We ran WC on the (100) facet of Gd2Au2Sn (P4/mbm) (3.9 Å film) (remark: doubtful) and found that its average DOS within approximately ±0.2 eV of the Fermi level is 1.240 states/eV per atom.
We ran DFT (PBEsol) on a (100)-oriented film of CePd2Si2 (about 8 Å thick, with Ca for the outermost Ce) (remark: doubtful) and found that its average DOS within approximately ±0.2 eV of the Fermi level is 1.022 states/eV per atom, its spin polarisation near the Fermi level is 16.74 % and its maximum site-projected spin moment is 0.161 Bohr magnetons.